{"formula": "(110)-oriented Al₄Ag₅ surface", "sg": "I4/mmm", "case": "12.3 Å thick film", "xc": "HISS", "remark": "doubtful", "near-Fermi-level density of states (DOS, window half-width ≈ 0.2 eV) [states/eV per atom]": 0.205}